First-principles data

Formula & Symmetry & Case & Theory & Remark & Result \\
\hline
NiCu & P4/nmm & (001) surface, 14.1 Å film & PBEsol & - & average nearest-neighbor distance 2.453 Å; separation of the film's two opposite outermost atomic planes 12.23 Å; minimum atomic pair distance r_min 2.431 Å \\
zincblende gallium antimonide(110) & F-43m & 8.6-Å-thick slab & PBEsol & - & average nearest-neighbor distance 2.639 Å; separation of the film's two opposite outermost atomic planes 7.082 Å; minimum atomic pair distance r_min 2.627 Å \\
Au4Ag(10-11) & R-3m & 9.9-Å-thick slab & PBEsol & - & average nearest-neighbor distance 2.808 Å; separation of the film's two opposite outermost atomic planes 9.091 Å; minimum atomic pair distance r_min 2.788 Å \\
α-lithium aluminate(11-20) & R-3m & 4.2-Å-thick slab & PBEsol & - & average nearest-neighbor distance 1.855 Å; separation of the film's two opposite outermost atomic planes 2.808 Å; minimum atomic pair distance r_min 1.752 Å \\
ordered Ga0.6Al0.4As(100) & Imm2 & 4.1-Å-thick slab & PBE & - & average nearest-neighbor distance 2.429 Å; separation of the film's two opposite outermost atomic planes 2.560 Å; minimum atomic pair distance r_min 2.423 Å \\
VNbCN(11-20) & P3m1 & 7.3-Å-thick slab & PBE & - & average nearest-neighbor distance 2.025 Å; separation of the film's two opposite outermost atomic planes 5.813 Å; minimum atomic pair distance r_min 1.884 Å \\
nickel monoaluminide(10-11) & P6/mmm & 10.5-Å-thick slab & LDA & - & average nearest-neighbor distance 2.364 Å; separation of the film's two opposite outermost atomic planes 10.38 Å; minimum atomic pair distance r_min 2.318 Å \\
ordered W0.5Mo0.5N(10-10) & P-3m1 & 9.8-Å-thick slab & PBEsol & - & average nearest-neighbor distance 2.109 Å; separation of the film's two opposite outermost atomic planes 8.611 Å; minimum atomic pair distance r_min 2.082 Å \\
Ti2CrSi6 & C222 & (001) surface, 12.9 Å film & PBE & doubtful & average nearest-neighbor distance 2.502 Å; separation of the film's two opposite outermost atomic planes 10.87 Å; minimum atomic pair distance r_min 2.478 Å \\
NiAs-type nickel(II) sulfide(11-20) & - & 5.1-Å-thick slab & PBEsol & - & average nearest-neighbor distance 2.215 Å; separation of the film's two opposite outermost atomic planes 3.420 Å; minimum atomic pair distance r_min 2.197 Å \\
FeB-type YPt & Pnma & (100) surface, 10.4 Å film & PBEsol & - & average nearest-neighbor distance 2.830 Å; separation of the film's two opposite outermost atomic planes 9.077 Å; minimum atomic pair distance r_min 2.809 Å \\
Ga2AlAsSb2 & P3m1 & (11-20) surface, 8.5 Å film & r2SCAN & - & average nearest-neighbor distance 2.545 Å; separation of the film's two opposite outermost atomic planes 7.210 Å; minimum atomic pair distance r_min 2.422 Å \\
HfTiN2 & P4/mmm & (110) surface, 8.7 Å film & LDA & - & average nearest-neighbor distance 2.074 Å; separation of the film's two opposite outermost atomic planes 6.622 Å; minimum atomic pair distance r_min 1.950 Å \\
Na3N & P6/mmm & (11-20) surface, 4.4 Å film & PBEsol & - & average nearest-neighbor distance 2.364 Å; separation of the film's two opposite outermost atomic planes 2.787 Å; minimum atomic pair distance r_min 2.359 Å \\
Co4Pd3 & - & thin film exposing the (100) face, slab thickness ca. 10 Å, Miller indices {211} in the underlying cubic lattice, Ni substitution at the outermost Pd positions & PBEsol & - & average nearest-neighbor distance 2.421 Å; thickness excluding van der Waals radii 9.555 Å; shortest interatomic distance between a substituted site and the remainder of the film 2.367 Å \\
Nb2WCN2(11-20) & P3m1 & 5.9-Å-thick slab & PBE & - & average nearest-neighbor distance 2.100 Å; separation of the film's two opposite outermost atomic planes 4.338 Å; minimum atomic pair distance r_min 2.014 Å \\